According to vdW-DF3-opt1, Nb$_{7}$Pt (I4/mmm) has a density of states N(E) averaged over approximately E$_{F}$ ± 0.2 eV of 0.821 states/eV per atom.